Compound  Symmetry  Method  Result
Sc4AlAs  I4mm  r²SCAN  ρ_calc 3.67 g/cm3; E_compound − E_competing phases 91 meV atom⁻¹; cohesive energy per atom 4.41 eV/atom; DOS(EF) 0.89 per eV per atom
Hg3TcO6  P-1, #2  r2SCAN+rVV10  cell volume per atom 17 Å3/atom